Simulation summary

| crystal | space group | system | experimental value | functional | remark | result |
|---|---|---|---|---|---|---|
| LaScGa$_{2}$ | Fm$\bar{3}$m | (110) surface plane, 10.0 Å thick layer | - | r2SCAN | - | nearest-neighbor distance averaged over all atoms 2.988 Å; distance between the top and bottom atomic planes of the slab 7.944 Å; minimum interatomic distance 2.923 Å |
| Mg$_{9}$LaRh$_{3}$ | P$\bar{1}$ | - | - | r2SCAN | - | cell length a 5.655 Å; b 7.252 Å; lattice parameter c 7.386 Å |
| Hf$_{3}$ZrTi$_{2}$N$_{6}$ | P4/mmm | neutral vacancy on the nitrogen sublattice (next to 2 Hf and 4 Ti), 48-atom supercell, elemental reference states | - | LDA | doubtful: it includes the strain energy of another functional's geometry | formation enthalpy 3.45 eV |
| MgHfZrAg | - | (110) film, about 9 Å thick, with Zn for the outermost Ag | - | PBEsol | - | electron work function 3.80 eV |
| SnS | P2$_{1}$2$_{1}$2$_{1}$ | - | SnS (orthorhombic, Pnma): smallest direct gap = 1.3 eV | GW (G0W0 from r2SCAN) | - | calculated direct band gap 1.987 eV |
| SrNiAs$_{2}$ | C2/c | - | - | HSE06 | - | average DOS within approximately ±0.4 eV of the Fermi level 0.299 states/eV per atom |
| MgGa$_{2}$ | I4/mmm | - | - | PBEsol+D3(BJ) | - | average DOS within approximately ±0.2 eV of the Fermi level 0.381 states/eV per atom; mean Fermi speed 11.54 10⁵ m/s |
| FePtPdNi | R3m | - | - | PBEsol | - | net magnetization 1.03 Bohr magnetons per atom |
| BaAg3In | I4mm | (100) surface, 7.5 Å film | - | HSE06 | - | average DOS within approximately ±0.2 eV of the Fermi level 0.539 states/eV per atom |
| HfS₂TaTe₂ | - | sheet | - | r2SCAN | - | cell length a 3.646 Å; b 6.344 Å; nearest-neighbor distance averaged over all atoms 2.600 Å; thickness between the outermost atoms 3.780 Å; average distance between Te and its 3 nearest neighbours 2.833 Å |
| Ti10Sn7 | P-31m | - | - | HSE06 | - | average DOS within approximately ±0.4 eV of the Fermi level 0.594 states/eV per atom |
| MgHf4S8 | C2/m | neutral S vacancy (site 1 of 3), 26-atom cell | - | vdW-DF3-opt2 | - | average DOS within approximately ±0.4 eV of the Fermi level 0.414 states/eV per atom |
| Fe2Te3Se | Pm | Mn substituting for Fe (next to 2 Se and 4 Te), 1 in 8 | - | LDA | doubtful: the moment doesn't fit the electron count, so bands are partly filled on this k-mesh | net spin magnetization integrated over the cell 1.287 Bohr magnetons; maximum local spin moment 1.886 Bohr magnetons |
| Sc3RhIn3Sn2 | P-62m | (10-10) surface, 19.0 Å film | - | HSE06 | doubtful: it includes the strain energy of another functional's geometry | E$_{surf}$ 0.79 J m-2 |
| K$_{3}$Sb$_{2}$ | C2/c | (110) surface plane, 12.9 Å thick layer | - | vdW-DF3-opt2 | - | electron work function 2.71 eV |
| Pt$_{6}$Ni$_{5}$Si | Cmmm | - | - | r2SCAN+rVV10 | - | volume per atom 13.0 Å³/atom |
| La$_{3}$ZnO$_{6}$ | Cmc2$_{1}$ | gallium at the zinc position, 1 out of 4 | - | HSE06 | - | average DOS within approximately ±0.4 eV of the Fermi level 0.447 states/eV per atom |
| Ag$_{7}$Al | C2/m | neutral aluminum on the silver site (next to 12 Ag), 32-site supercell | - | PBEsol | - | average DOS within approximately ±0.4 eV of the Fermi level 0.282 states/eV per atom |
| LaMn$_{3}$Ge$_{2}$ | P6$_{3}$/mmc | copper at the manganese position (7-fold site), Cu doping level: 4.17% | - | r2SCAN+rVV10 | doubtful: the cells may be in different spin or electronic states, so their differences needn't come from the stated change | average DOS within approximately ±0.4 eV of the Fermi level 0.725 states/eV per atom; electron spin polarization in an energy window around E$_{F}$ -26.15 %; net spin magnetization integrated over the cell 69.77 Bohr magnetons |
| Nb$_{3}$Te$_{4}$ | P6$_{3}$/m | vanadium at the niobium position, 1 out of 12 | - | r2SCAN | - | average DOS within approximately ±0.4 eV of the Fermi level 0.428 states/eV per atom |
| Cu$_{10}$Hg$_{4}$AlGa | Cmmm | - | - | PET-OMAD-S (machine-learned potential) | - | Debye temperature (elastic) 218.4 K |
| NaInGe2O6 | C2/c | neutral Na-on-In antisite, 40-atom cell | - | B3LYP | - | calculated widest DOS gap near the Fermi level E$_{F}$ 2.695 eV; calculated E$_{gap}$ (HOMO-LUMO) 1.879 eV; net spin magnetization integrated over the cell 2 Bohr magnetons; maximum local spin moment 0.718 Bohr magnetons |
| ScIBr | P21/m | sheet, 2 layers | - | LDA | - | electron work function 3.45 eV |
| Mo2Si3C5 | Imm2 | (010) surface, 15.3 Å film | - | PET-MAD-S 1.6 (machine-learned potential) | - | E$_{surf}$ 1.75 J m-2 |
| LiCdPSe$_{4}$ | I$\bar{4}$ | (100) surface plane, 9.3 Å thick layer | - | r2SCAN+D3(BJ) | - | ionisation energy 6.03 eV |
| YS$_{2}$ | P2$_{1}$/c | - | - | TM | doubtful: it includes the strain energy of another functional's geometry | E$_{f}$ -1.94 eV per atom |
| CaBi$_{2}$F$_{8}$ | - | (100)-oriented film, roughly 8 angstroms thick, using the ordered phase's crystallographic axes, outermost fluorine atoms replaced by hydrogen | - | HSE06 | - | calculated energy band gap 3.92 eV |
| SrMoF$_{6}$ | R$\bar{3}$ | - | - | HSE06 | - | average DOS within approximately ±0.4 eV of the Fermi level 0.000 states/eV per atom; maximum local spin moment 1.288 Bohr magnetons |
| Sn$_{5}$Ge$_{5}$Si$_{2}$ | P3m1 | carbon at the germanium position (site 1 of 5), 1 out of 15 | - | CAM-B3LYP | doubtful | calculated widest DOS gap near the Fermi level E$_{F}$ 1.007 eV; calculated E$_{gap}$ (HOMO-LUMO) 1.007 eV |
| Th3N4 | R-3m | Y substituting for Th (4-fold site), 1 in 21 | - | r2SCAN | - | cell length a 3.859 Å; lattice parameter c 27.48 Å; mean distance between the dopant and its 4 nearest neighbours 2.298 Å; volumetric strain based on volume per atom -0.667 % |
| SrCu$_{2}$As$_{2}$ | - | (100)-oriented film, film thickness ~11 Å, plane indexed on the ordered lattice | - | PBEsol | - | cell length a 4.260 Å; b 9.964 Å; nearest-neighbor distance averaged over all atoms 2.564 Å; thickness between the outermost atoms 8.707 Å |
| In$_{2}$Al$_{6}$As$_{7}$Sb | P3m1 | silicon at the aluminum position (site 1 of 6), 1 out of 18 | - | r2SCAN | doubtful | net spin magnetization integrated over the cell 0.229 Bohr magnetons; maximum local spin moment 0.045 Bohr magnetons |